DFT results

We ran RPBE on rescaled r²SCAN geometries on cleavage along a (100) plane doped with Si at N sites in TiN (Fm-3m, No. 225) (2.79 Si/nm² (1 per 4 in-plane primitive cells), charge-neutral cell, cleaved between planes 2.12 Å apart, Ti and N in the outermost layer of both faces) (remark: not checked against measurements) and found that its segregation energy per Si atom from the bulk to the relaxed fracture surface (negative for an embrittler) is -3.80 eV, its relaxed (W_sep − W_sep,pure)/W_sep,pure is -81.7 % and its ideal work of separation to form two relaxed surfaces is 0.375 J m⁻².
We ran harmonic transition-state theory on rev-vdW-DF2 on the reaction tmm* → CH2CCH2* + CH2* on Al-terminated NiAl(100) (tmm: trimethylenemethane) (remark: this method missed its lab check on barriers) and found that its log10 of the forward rate coefficient in s⁻¹ at 200 °C is -7.3, its log10 of the forward rate coefficient in s⁻¹ at 300 °C is -3.7, its log10 of the forward rate coefficient in s⁻¹ at 400 °C is -1.1 and its common logarithm of the rate constant of the back reaction in s⁻¹ per site, at 300 °C and unit coverages is -2.9.
When the gas-phase dissociative ionization e⁻ + Ti(NEt2)4 → Ti(NEt2)3 + NEt2⁺ (rearranged) + 2 e⁻ is calculated with ωB97M-V//ωB97X-D3(BJ) (remark: not checked against measurements), the thermochemical threshold at 0 K is 8.28 eV.
When the reaction Ti(CH3CH(CH2)CH3)CpCl2* → TiCpCl2* + CH3CH(CH2)CH3* on Al-terminated γ-TiAl(110) is calculated with harmonic transition-state theory on RPBE//rev-vdW-DF2 (remark: may include the slab's own magnetism; a lower path, on which other bonds change too, may exist), the common logarithm of the rate constant of the back reaction in s⁻¹ per site, at 300 °C and unit coverages is -1.6.
When a Cl atom (bonded to 3 Co of the surface; one of 3 alike) of reacted InCl3 (split into In (on Co) and 3 × Cl (on Co)) on clean (0001) surface of cobalt (adsorbed at a surface density of 1.19 × 10¹⁴ per cm²) is calculated with RPBE ΔSCF on r²SCAN+rVV10 geometries (remark: not checked against measurements; other products may be lower), the Cl 2p3/2 BE shift (after adding the work function of the surface without adsorbates, reference: Cl attached to In in InCl₃ vapor) is -2.29 eV.
We ran LAK ΔSCF on r²SCAN geometries on a Zn atom (with a share of the trapped electrons; neighbours O at 2.01, 2.01 and 2.12 Å; nearest metal Zn at 2.42 Å; 4.44 Å from the defect) at interstitial H (charge -1; as a hydroxyl; nearest metals Zn at 2.5 Å, Ga at 2.7 Å, Zn at 2.7 Å, In at 2.9 Å and In at 2.9 Å) in amorphous In-Ga-Zn oxide (In:Ga:Zn = 2:1:3) (remark: not checked against measurements; a learned potential made the glass; it may ionize in a larger cell; metals trap two of the electrons, and in HSE06 such forms are almost never as stable as charge +1; includes a lasting rearrangement of the glass; without the cell's charged background, about 0.2 eV higher per unit of positive charge) and found that its Zn 2p core-level shift (CLS) from the mean Zn binding energy in the pristine film is 0.27 eV.
When a Zr atom (bonded to 6 O at 2.08 to 2.45 Å and 1 F at 2.16 Å; bonded to the added F; 1.8 Å into the orthorhombic Hf0.5Zr0.5O2 from the interface) at an O vacancy with added F (charge -1; 0.7 Å into the orthorhombic Hf0.5Zr0.5O2 from the interface) in a stack of orthorhombic Hf₀.₅Zr₀.₅O₂(100)/amorphous SiO₂ stack is calculated with HSE06 ΔSCF (remark: atoms' shifts narrowly missed their lab check; one small model of the interface; the alloy is an ordered stand-in), the ΔEB(Zr 3d) relative to the mean defect-free o-Hf₀.₅Zr₀.₅O₂ line is -2.55 eV.
When the band of the O-H stretch of weakly hydrogen-bonded OH bonded to Hf and Si (one mode per cell) at the reacting site after the step Ta-O-H* + HfCl4 → Ta-O-HfCl3* + HCl (earlier: TaCl5 binds at O-H and loses Cl as HCl, then H2O replaces the grafted group's Cl with OH, releasing HCl (four times)) on SiO₂(101) (α-cristobalite, 4.9 single silanols/nm²) (1.6 nm² per periodic cell) is calculated with r²SCAN+rVV10 (remark: such values missed their lab check in r2SCAN+rVV10; the product may have lower forms; rough for a hydrogen-bonded group), the anharmonic frequency (Morse estimate) is 3362 cm-1.
We ran r²SCAN on α-Ga2O3 (R-3c) with Mo on 6.25% of the Ga sites (2.6×10²¹ cm⁻³) (periodic array of neutral dopants, at the undoped r2SCAN lattice, no spin-orbit coupling) (remark: not checked against measurements) and found that its mean energy of the minority-spin Mo d level in the conduction band relative to the VBM is 5.70 eV, its minimum energy of the minority-spin Mo d band within the conduction band, measured from the valence-band edge is 5.47 eV, its E_top(Mo d, minority spin, in CB) − E_VBM is 6.00 eV, its fractional occupation of the conduction-band Mo d level in the minority spin channel is 0.0 % and its Mo-projected weight of the minority-spin Mo d level within the conduction band is 76 %.
When a shorted capacitor of polar (Pca21) ZrO2 (001) between W(110) electrodes (8 cation planes thick, bcc W strained to fit the film, abrupt single-domain model, polarization counted from cubic fluorite, with 1 O removed for each outermost cation at its top interface, polarized away from the top interface) is calculated with LDA on r²SCAN+rVV10 geometries (remark: not checked against measurements; includes any change in the interface's reconstruction), the uncorrected reaction energy for oxygen loss from the stoichiometric interface, referred to O₂ at 0 K is 4.68 eV per O removed.
When B–N bond cleavage in B(NH₂)(OH)–NHB(NH₂)₂ (cluster model of BN) by aqueous H₃PO₄ (microsolvated by 3 extra waters, 1 mol/L etchant, associative route) is calculated with PBE0-D3(BJ)/SMD//B3LYP-D4 (remark: this method missed its lab check; the change with temperature is unreliable; probably overstates the barrier, as another protonated group would leave first), the log10 of the reaction rate per bond in 1/s from the Eyring equation at 80 °C with 1 M etchant is 6.0 and the log10 of the reaction rate per bond in 1/s from the Eyring equation at 160 °C with 1 M etchant is 6.9.
When Bi_6/β-Si₃N₄(10-10) with surface NH₂ and NH densities of 4.5 and 4.5 nm⁻², respectively (no reaction with the surface) is calculated with rev-vdW-DF2 (remark: the same calculation in r2SCAN+rVV10 missed its lab check), the energy of the heaped or upright form relative to the flat-lying form is -1.69 eV.